Simulation summary

Compound, Case, Functional, Result
gaseous RuI2(CO)2, name: dicarbonyldiiodoruthenium, ωB97X-D3(BJ), Ru-I distance (center to ligand) 2.560 Å; Ru-C distance (center to ligand) 1.814 Å; C-Ru-C angle 89 degrees; C-Ru-I angle 98 degrees; I-Ru-I angle 157 degrees
gaseous RuI2(CO)3⁻, "doublet, anion of: tricarbonyldiiodoruthenium", ωB97X-D3(BJ), Ru-I distance (center to ligand) 2.699 Å; shortest Ru-C distance (center to ligand) 1.875 Å; longest Ru-C distance (center to ligand) 1.923 Å; smallest C-Ru-C angle 93 degrees; largest C-Ru-C angle 97 degrees; smallest C-Ru-I angle 85 degrees